First-principles data

1. Sc2TaBiN4 in P-6m2, [1-100] axis strained uniaxially by +1.5%: GGA-PBE average transverse strain -0.370 %
2. Sc6CdB2Sb in P4/mmm, +2.4% uniaxial strain along [001]: GGA-PBEsol average transverse strain -0.324 %
3. In2AlGaN4 in P3m1, [11-20] axis strained uniaxially by -0.8%: GGA-PBEsol average transverse strain 0.216 %
4. CoNiSi4 in I41/amd, +0.8% uniaxial strain along [110]: GGA-PBE average transverse strain -0.214 %